ωB97M-V//ωB97X-D3(BJ) predicts that the gas-phase reaction Hf(CH3O)(MeCp)2(CH3) + Si(NH2)4 → Hf(NHSi(NH2)3)(CH3O)(MeCp)(CH3) + MeCpH (second reactant: a molecular model of an amino group; surface modeled: silicon nitride; MeCpH: 1-methylcyclopentadiene) (remark: not checked against measurements; the new group bends back onto the metal, which a surface may not allow) has a reaction enthalpy at 298 K of 35.4 kJ/mol, a Gibbs energy of reaction at 100 °C and 1 bar of 29.3 kJ/mol, a Gibbs energy of reaction at 200 °C and 1 bar of 28.3 kJ/mol, a Gibbs energy of reaction at 300 °C and 1 bar of 27.5 kJ/mol and a Gibbs energy of reaction at 400 °C and 1 bar of 26.9 kJ/mol. ωB97M-V//ωB97X-D3(BJ) gives the gas-phase oxidative addition Pt(CH3)2(cod) + CH4 → PtH(CH3)3(cod) (cod: 1,5-cyclooctadiene) (remark: this method missed its lab check on transition metals' reaction enthalpies; the path may end in a higher isomer of the product) a reaction enthalpy at 298 K of 130.4 kJ/mol, a Gibbs energy of reaction at 100 °C and 1 bar of 187.5 kJ/mol, a Gibbs energy of reaction at 200 °C and 1 bar of 202.7 kJ/mol, a Gibbs energy of reaction at 300 °C and 1 bar of 217.7 kJ/mol and a Gibbs energy of reaction at 400 °C and 1 bar of 232.5 kJ/mol. ωB97M-V//ωB97X-D3(BJ) predicts that the gas-phase reaction Si(OCH3)3(CH2CH2CH3) + Si(O)(OSiH3)3 → Si(OCH3)3(CH2CH2CH2) + Si(OH)(OSiH3)3 (second reactant: a molecular model of a non-bridging oxygen, which is an Si-O radical; surface modeled: silica) (remark: not checked against measurements) has a reaction enthalpy at 298 K of -85.8 kJ/mol, a Gibbs energy of reaction at 100 °C and 1 bar of -86.7 kJ/mol, a Gibbs energy of reaction at 200 °C and 1 bar of -87.7 kJ/mol, a Gibbs energy of reaction at 300 °C and 1 bar of -89.0 kJ/mol and a Gibbs energy of reaction at 400 °C and 1 bar of -90.5 kJ/mol. CCSD(T)//ωB97X-D3(BJ) gives the vapor-phase ligand metathesis of MoOCl4 with SiH2I2 giving MoOCl3I and SiH2ClI (remark: not checked against measurements) a reaction enthalpy at 298 K of -19.0 kJ/mol. PW6B95-D3(BJ)//ωB97X-D3(BJ) predicts that the gas-phase proton-transfer reaction RhF6 + N2H4 → Rh(NH2NH)F5 + HF (remark: the same calculation in ωB97M-V missed its lab check on transition metals' reaction enthalpies; a species has a lower, rearranged form; a species is a high-lying quartet, not what would really form) has a reaction enthalpy at 298 K of -300.7 kJ/mol. PW6B95-D3(BJ)//ωB97X-D3(BJ) gives the gas-phase silylation Rh(EtCp)(chd) + SiH4 → Rh(SiH3)(chd) + EtCpH (EtCpH: 1-ethylcyclopentadiene, chd: 1,3-cyclohexadiene) (remark: not checked against measurements) a reaction enthalpy at 298 K of 195.3 kJ/mol. r²SCAN-D4//ωB97X-D3(BJ) gives the gas-phase reaction HfCpCl3 + SiH(NH2)3 → HfHCl3 + Si(NH2)3(cyclo[CHCHCHCHCH]) (second reactant: a molecular model of a hydride on nitride; surface modeled: silicon nitride) (remark: not checked against measurements) a reaction enthalpy at 298 K of 184.7 kJ/mol. PBE0-D3(BJ)//ωB97X-D3(BJ) predicts that the gas-phase reaction Hf(MeCp)2(CH3)2 + Si(NH2)4 → Hf(NHSi(NH2)3)(MeCp)(CH3)2 + MeCpH (second reactant: a molecular model of an amino group; surface modeled: silicon nitride; MeCpH: 1-methylcyclopentadiene) (remark: not checked against measurements; the new group bends back onto the metal, which a surface may not allow) has a reaction enthalpy at 298 K of 39.0 kJ/mol. ωB97M(2)//PBE0-D3(BJ) predicts that the gas-phase reaction PCl3 + NH3 → PCl2(NH2) + HCl (remark: not checked against measurements) has a reaction enthalpy at 298 K of -5.4 kJ/mol. ωB97M-V//ωB97X-D3(BJ) predicts that the bimolecular gas-phase abstraction step SiCl3 + ScCl3 → SiCl4 + ScCl2 (remark: this method missed its lab check on transition metals' reaction enthalpies) has a reaction enthalpy at 298 K of 22.3 kJ/mol, a Gibbs energy of reaction at 100 °C and 1 bar of 33.8 kJ/mol, a Gibbs energy of reaction at 200 °C and 1 bar of 36.9 kJ/mol, a Gibbs energy of reaction at 300 °C and 1 bar of 40.0 kJ/mol and a Gibbs energy of reaction at 400 °C and 1 bar of 43.0 kJ/mol. optB88-vdW//PBE0-D3(BJ) predicts that the gas-phase reaction Mo(C6H6)(CO)3 → Mo(CO)3 + C6H6 (remark: not checked against measurements) has a reaction enthalpy at 298 K of 236.3 kJ/mol. CCSD(T)//ωB97X-D3(BJ) gives the bimolecular gas-phase abstraction step CH3 + TaBr5 → CH3Br + TaBr4 (remark: the same calculation in ωB97M-V missed its lab check on transition metals' reaction enthalpies; strong spin-orbit coupling is left out) a reaction enthalpy at 298 K of -16.8 kJ/mol. CCSD(T)//PBE0-D3(BJ) predicts that the gas-phase reaction SnCl3(O2CH) → SnHCl3 + CO2 (remark: not checked against measurements) has a reaction enthalpy at 298 K of 17.2 kJ/mol. PBE0-D3(BJ)//ωB97X-D3(BJ) predicts that the gas-phase oxidative addition Rh(C2H4)Cp + SiH2Cl2 → Rh(SiH2Cl)(C2H4)CpCl (remark: the same calculation in ωB97M-V missed its lab check on transition metals' reaction enthalpies) has a reaction enthalpy at 298 K of -132.5 kJ/mol. r²SCAN+rVV10//PBE0-D3(BJ) predicts that the gas-phase reaction EtCpH → cyclo[C(CHCH3)CHCHCHCH] + H2 (EtCpH: 1-ethylcyclopentadiene) (remark: not checked against measurements) has a reaction enthalpy at 298 K of 101.1 kJ/mol. rev-vdW-DF2//PBE0-D3(BJ) predicts that the gas-phase reaction Nb(N(CH3)2)5 → Nb(CH3NCH2)(N(CH3)2)3 + HN(CH3)2 (remark: not checked against measurements) has a reaction enthalpy at 298 K of 78.1 kJ/mol.